Calculations on ordered InP$_{0.4}$As$_{0.6}$ [#160] with DFT (LDA) yield a V/N of 26.7 Å³ per atom.